DFT results

[N12] CaB2S4 (Cc), neutral Ca vacancy, 42-atom cell, from the pure elements (remark: doubtful: it includes the strain energy of another functional's geometry): defect formation energy = 5.79 eV
[DFT-HSE06] barium rhodium bismuth oxide (Ba₃Rh₂BiO₉) (P3̄m1, trigonal), V_{O}× center (next to 1 Rh), 30-site supercell, all Δμ = 0 relative to the elemental phases (remark: doubtful: it includes the strain energy of another functional's geometry): defect formation energy = 1.17 eV
[DFT-PBEsol] AlGaCo₂Mn₂Ti₂ (P4̄m2, tetragonal), Co_{Ti}× center (site 2 of 2), 32-site supercell, all Δμ = 0 relative to the elemental phases: defect formation energy = 1.30 eV
[rMS-RPBEl] tantalum niobium tungsten carbide (Ta₂NbWC₂) (P3m1, trigonal), Nb_{W}× center, 24-site supercell, all Δμ = 0 relative to the elemental phases (remark: doubtful: it includes the strain energy of another functional's geometry): defect formation energy = -0.87 eV
[DFT-r2SCAN] Au4Ag7Sb (C2/m), neutral Ag vacancy (site 1 of 4), 36-atom cell, from the pure elements: defect formation energy = 0.77 eV
[DFT-HSE06] Ga₈NP₇ (R3, rhombohedral), V_{Ga}× center (site 4 of 4), 32-site supercell, all Δμ = 0 relative to the elemental phases (remark: doubtful: it includes the strain energy of another functional's geometry): defect formation energy = 4.79 eV
[TM] calcium rhodium silver oxide (Ca₂Rh₃AgO₈) (R3m, rhombohedral), V_{Ca}× center (6-fold site), 56-site supercell, all Δμ = 0 relative to the elemental phases (remark: doubtful: it includes the strain energy of another functional's geometry): defect formation energy = 6.90 eV
[rev-vdW-DF2] NbW₂MoCo₈ intermetallic (P3m1, trigonal), Mo_{W}× center (next to 12 Co, 1 Mo and 3 W), 36-site supercell, all Δμ = 0 relative to the elemental phases (remark: doubtful: it includes the strain energy of another functional's geometry): defect formation energy = 0.03 eV
[DFT-PBEsol] indium gallium phosphide (InGa₅P₆) (P4̄m2, tetragonal), V_{Ga}× center (site 1 of 3), 24-site supercell, all Δμ = 0 relative to the elemental phases: defect formation energy = 4.33 eV
[r²SCAN-L] Ca2Pt3PdGe4 (P-4m2), neutral Pd-on-Pt antisite (4-fold site), 30-atom cell, from the pure elements (remark: doubtful: it includes the strain energy of another functional's geometry): defect formation energy = 0.24 eV
[DFT-HSE06] Ca₄RhPd₃ intermetallic (P4/mmm, tetragonal), V_{Pd}× center (site 1 of 3), 32-site supercell, all Δμ = 0 relative to the elemental phases (remark: doubtful: it includes the strain energy of another functional's geometry): defect formation energy = 1.15 eV
[DFT-PBEsol] barium iron lead oxide (Ba₃Fe₂PbO₉) (P3̄m1, trigonal), V_{O}× center (next to 2 Fe), 30-site supercell, all Δμ = 0 relative to the elemental phases: defect formation energy = 1.53 eV
[DFT-r2SCAN] yttrium palladium zinc silicide (Y₃PdZn₃Si₂) (P31m, trigonal), Pdᵢ× center, 27-site supercell, all Δμ = 0 relative to the elemental phases: defect formation energy = 1.24 eV
[rev-vdW-DF2] AlIn₅As₄Sb₂ (P1, triclinic), As_{In}× center (site 1 of 5), 24-site supercell, all Δμ = 0 relative to the elemental phases (remark: doubtful: it includes the strain energy of another functional's geometry): defect formation energy = 1.42 eV
[DFT-HSE06] cadmium zinc sulfide (Cd₅Zn₂S₇) (Cm, monoclinic), V_{Zn}× center (site 2 of 2), 28-site supercell, all Δμ = 0 relative to the elemental phases (remark: doubtful: it includes the strain energy of another functional's geometry): defect formation energy = 5.26 eV
[DFT-PBEsol] NbCr intermetallic (Pm3̄m, cubic), V_{Cr}× center, 32-atom supercell, Cr-rich conditions: defect formation energy = 1.91 eV
[DFT-r2SCAN] Pt7Ni5 (P2/m), neutral Pt vacancy (next to 5 Ni and 7 Pt), 24-atom cell, Pt-rich: defect formation energy = 1.28 eV
[AM05] Ge₅Si (C2, monoclinic), Cuᵢ× center, 48-atom supercell, Si-rich conditions (remark: doubtful: it includes the strain energy of another functional's geometry): defect formation energy = 0.89 eV
[MS-B86bl] ZnSnGe₂O₆ (R3, rhombohedral), V_{Zn}× center, 40-site supercell, all Δμ = 0 relative to the elemental phases (remark: doubtful: it includes the strain energy of another functional's geometry): defect formation energy = -0.05 eV
[DFT-r2SCAN] tantalum manganese telluride (TaMnTe₂), V_{Te}× center (4-fold site) in a sheet, 32-site supercell, all Δμ = 0 relative to the elemental phases (remark: doubtful: it includes the strain energy of another functional's geometry): defect formation energy = 2.07 eV
[r²SCAN+D3(BJ)-ATM] TiPt4S10 (P-3m1), neutral Pt vacancy (site 2 of 2), 45-atom cell, from the pure elements: defect formation energy = 5.03 eV
[PBEsol+D3(BJ)] Zn₂Mg₂S₃Te (P3m1, trigonal), Fᵢ× center, 32-site supercell, all Δμ = 0 relative to the elemental phases: defect formation energy = -4.37 eV
[DFT-r2SCAN] Hf₂Ti₅C₂N₅ (C2/m, monoclinic), V_{Ti}× center (site 2 of 3), 42-site supercell, all Δμ = 0 relative to the elemental phases (remark: doubtful): defect formation energy = 3.93 eV
[MACE-MPA-0 (machine-learned potential)] Zn₃Al intermetallic (P4/mmm, tetragonal), V_{Zn}× center (next to 4 Al and 8 Zn), 32-atom supercell, Al-rich conditions: defect formation energy = 0.27 eV
[vdW-DF2] zirconium tantalum platinum selenide (ZrTa₂Pt₂Se₁₀) (P3m1, trigonal), V_{Pt}× center (site 1 of 2), 45-site supercell, all Δμ = 0 relative to the elemental phases (remark: doubtful: it includes the strain energy of another functional's geometry): defect formation energy = 2.30 eV
[DFT-HSE06] InGa3Se4, neutral In vacancy in a sheet, 32-atom cell, from the pure elements (remark: doubtful: it includes the strain energy of another functional's geometry): defect formation energy = 2.90 eV
[DFT-r2SCAN] MgPt2In (I4/mmm), neutral Mg vacancy, 32-atom cell, from the pure elements (remark: doubtful): defect formation energy = 1.75 eV
[mBEEF] Ba₂SrAu₆ intermetallic (P3̄1m, trigonal), Sr_{Ba}× center, 27-site supercell, all Δμ = 0 relative to the elemental phases (remark: doubtful: it includes the strain energy of another functional's geometry): defect formation energy = 0.06 eV
[r²SCAN+SOC] Ir3Ni (P4/mmm), neutral Ni vacancy, 32-atom cell, Ir-rich (remark: doubtful: it includes the strain energy of another functional's geometry): defect formation energy = 1.75 eV
[PET-MAD-S 1.6 (machine-learned potential)] Ti₃ZrSb₂P₂ (P3m1, trigonal), Ti_{Sb}× center (next to 6 Ti), 32-site supercell, all Δμ = 0 relative to the elemental phases: defect formation energy = 3.22 eV
[DFT-PBEsol] LaAu7Zn5 (C2), neutral Au vacancy (next to 6 Au, 2 La and 4 Zn), 26-atom cell, from the pure elements: defect formation energy = 0.91 eV
[DFT-HSE06] Sc₂MoAl₃ intermetallic (R3̄m, rhombohedral), V_{Sc}× center, 24-site supercell, all Δμ = 0 relative to the elemental phases (remark: doubtful: it includes the strain energy of another functional's geometry): defect formation energy = 3.35 eV